First-principles data

K2YBiS4 (P2/m), +1.5% uniaxial strain along [100] by evGW0@PBEsol → theoretical E_g 3.23 eV
WMoPtAl (No. 216) by MACE-MPA-0 (machine-learned potential) → Voigt–Reuss–Hill shear modulus 41.06 GPa, E_Hill 117.5 GPa, single-crystal elastic constant C11 310.1 GPa, single-crystal elastic constant C12 270.9 GPa, single-crystal elastic constant C44 67.04 GPa, ν_H 0.431
V2PdAsS4 (No. 164) by r2SCAN → density of states within about 0.2 eV of the Fermi energy 0.479 states/eV per atom
TiVW2 (No. 65) by optB88-vdW → density of states within about 0.2 eV of the Fermi energy 1.185 states/eV per atom, ⟨v_F⟩ 3.590 10⁵ m/s